We ran binary-encounter-Bethe (BEB) theory on Hartree-Fock orbitals with an ωB97M-V threshold on gaseous IrO3 (name: iridium trioxide) (remark: not checked against measurements; its ionization threshold is unsure; Hartree-Fock's electronic state may differ from DFT's) and found that its total electron ionization cross section at 12 eV is 0.0427 Å², its total electron ionization cross section at 15 eV is 0.398 Å², its total electron ionization cross section at 20 eV is 1.63 Å², its total electron ionization cross section at 30 eV is 4.11 Å², its total electron ionization cross section at 50 eV is 6.57 Å² and its total electron ionization cross section at 70 eV is 7.48 Å².
When the gas-phase ligand exchange Rh(C2H4)2Cp + Al(CH3)3 → Rh(C2H4)2(CH3) + Al(CH3)2Cp is calculated with ωB97X-D3(BJ), the singlet TS entropy with respect to the isolated reactants (step 2 of 2, 298 K, 1 bar) is -217.4 J/(mol K) and the change in zero-point energy from the free reactants to the transition state of step 2 of 2 on the singlet surface is 8.4 kJ mol⁻¹.
We ran rev-vdW-DF2 on the reaction Al(C2H5)(dmap)* → Al(C2H5)* + dmap* on Al/Ni-terminated NiAl(110) (dmap: 1-dimethylamino-2-propoxide) (remark: this method puts whole depositions too far uphill) and found that its reaction energy at infinite separation of the adsorbed species is 0.83 eV.
We ran r2SCAN+rVV10 on the band of the symmetric N-H stretch of NH2 bonded to Al and Hf (one mode per cell) at the reacting site after the step N-H* + HfCl4 → N-HfCl3* + HCl on saturated AlN(10-10) with one Al–NH<sub>2</sub> bond per topmost Al and one N–H bond per topmost N (cell area 0.9 nm²) (remark: not checked against measurements; noisy force constants; the product may have lower forms) and found that its IR band intensity per simulation cell (electric field along the surface normal) is 2.5 km/mol.
We ran DD-PBE0 on HSE06 geometries on interstitial tungsten in monoclinic HfO<sub>2</sub> [P2<sub>1</sub>/c] (charge -3, spin 1/2, about C1 symmetry, nucleus: O with 3 Hf at 2.01 to 2.15 Å, 3.14 Å from the atom with the most spin) (remark: this charge is never the stable one) and found that its isotropic ¹⁷O hyperfine constant A<sub>iso</sub> is -17.8 MHz, its oxygen-17 anisotropic hyperfine constant b, defined by A∥ = a + 2b is -5.33 MHz, its ¹⁷O NQCC is 1.28 MHz and its site spin magnetisation (Voronoi-cell integration) is 0.051 electrons.
When a Ga atom (bonded to 4 O at 1.80 to 1.85 Å) in amorphous In-Ga-Zn-O (In:Ga:Zn = 4:2:3) (defect-free quenched configuration #3) is calculated with r2SCAN with semicore states (remark: such values missed their lab check; a learned potential made the glass), the C_Q(⁷¹Ga) is -8.8 MHz.
When atomic O adsorbed on amorphous Al2O3 with 7.2 F per nm² (coverage of 0.90 × 10¹⁴ cm⁻²) is calculated with r2SCAN+rVV10 (remark: one small patch, and a learned potential made the glass; the surface is metastable, as it has a lower form; a bond of the surface opens), the net atoms-in-molecules (Bader) charge on the adsorbate is -0.76 e, the vacuum level shift ΔE<sub>vac</sub> due to adsorption is 0.12 eV and the unsigned net spin moment of the adsorbate by Hirshfeld population analysis is 0.00 μ_B.
When the reaction Ta((CH3)3CNH)N* → TaN* + (CH3)3CNH* on N-terminated ε-TaN(10-11) is calculated with RPBE//rev-vdW-DF2 (remark: this method puts whole depositions too far uphill), the reaction energy at infinite separation of the adsorbed species is -0.08 eV.
We ran r2SCAN ΔSCF on an O atom (bonded to 4 Hf at 2.01 to 2.48 Å; 4.2 Å into the amorphous HfO2 from the electrode's outer plane) in a stack of amorphous HfO2 between Ti3AlC(001) electrodes (remark: atoms' shifts narrowly missed their lab check; one small model of the interface; the stack's own moments are left out; the oxide's binding energies are probably too high) and found that its oxygen 1s photoelectron binding energy E<sub>b</sub> below the Fermi level, calibrated to one experimental reference line is 531.59 eV.
When a rhenium substitutional in diamond-cubic Ge (total magnetic moment 1 μB for q = 0 and 0 μB for q = -1) is calculated with DFT-HSE06, the E(0/−) - E<sub>VBM</sub> is 0.12 eV and the E<sub>CBM</sub> - E(0/−) is 0.68 eV.
When the sodium gold germanide NaAuGe [Imm2] (r2SCAN-relaxed structure, a < b < c) is calculated with PBEsol + Boltzmann transport with a constant mean free path (remark: not checked against measurements), the orbital MR (B ⊥ I, Bλ = 100 T nm, three-axis average) is 0.70 %, the orbital MR (B ⊥ I, Bλ = 1000 T nm, three-axis average) is 28 %, the longitudinal Lorentz-force magnetoresistance Δρ/ρ<sub>0</sub> (three-axis mean, B × mean free path = 100 T nm) is 0.41 % and the longitudinal Lorentz-force magnetoresistance Δρ/ρ<sub>0</sub> (three-axis mean, B × mean free path = 1000 T nm) is 15 %.
We ran r2SCAN+rVV10 on NH<sub>3</sub> adsorbed on Mo(110)-(2×1)-O with 0.5 ML O in threefold hollows (molecular adsorption, coverage 0.89 nm⁻²) and found that its closest bonding distance of adsorbate N to surface Mo is 2.30 Å and its largest-magnitude change in N-H bond length on adsorption (signed) is 0.006 Å.
We ran LAK on r2SCAN geometries on a Ga atom (bonded to 5 O; 3.40 Å from the defect) at an O vacancy holding one H (charge -1; as H on metal; the missing O was bonded to 1 Ga and 2 Zn; nearest metals Zn at 1.8 Å, Zn at 2.5 Å, Ga at 2.7 Å, Zn at 3.4 Å and Ga at 3.8 Å) in reduced-density amorphous InGaZnO<sub>4</sub> (ρ = 5.53 g cm⁻³) (remark: such values missed their lab check; a learned potential made the glass; metals trap two of the electrons, and in HSE06 such forms are almost never as stable as charge +1) and found that its C_Q(⁷¹Ga) is -14.9 MHz.
We ran harmonic transition-state theory on rev-vdW-DF2 on the formation of 2 SiCl<sub>3</sub>* from adsorbed Si<sub>2</sub>Cl<sub>6</sub> on the Si-terminated (011) facet of PtSi (axis lengths c > a > b) (remark: this method missed its lab check on barriers; DFT didn't follow the whole path) and found that its log10 k<sub>f</sub>(200 °C) in s⁻¹ is 7.7, its log10 k<sub>f</sub>(300 °C) in s⁻¹ is 8.5, its log10 k<sub>f</sub>(400 °C) in s⁻¹ is 9.1, its log10 of the reverse rate coefficient in s⁻¹ per surface site at 300 °C, for unit coverages of the reacting species is -6.5 and its log10 of the reactive uptake coefficient per gas-surface collision at T = 300 °C is -4.4.
We ran rev-vdW-DF2 on alpha-B2O3 [P3121] (remark: has imaginary modes) and found that its relative energy of a competing Cmc21 phase (this structure = 0) is 0.002 eV per atom.
When dissociative electron capture by gaseous IF<sub>5</sub> to give IF<sub>4</sub> + F⁻ is calculated with CCSD(T)//ωB97X-D3(BJ) (remark: not checked against measurements), the 0 K thermochemical threshold energy is 0.63 eV.